Compound & Space group & Case & Functional & Average volume per atom [Å^3/atom] \\
\hline
PtRu & P-6m2 & at 8 gigapascals & SevenNet-0 (machine-learned potential) & 14.5 \\